* RuH2(PF3)3 adsorbed on Ru/Si-terminated CsCl-type RuSi(110): rev-vdW-DF2 shortest bond from adsorbate Ru to surface Si 2.49 Å, shortest bond from adsorbate Ru to surface Ru 3.01 Å, shortest bond from adsorbate H to surface Ru 1.78 Å, longest Ru-P bond length within the adsorbate 2.25 Å, F-P bond length within the adsorbate 1.58 Å, Ru-H bond length within the adsorbate 1.82 Å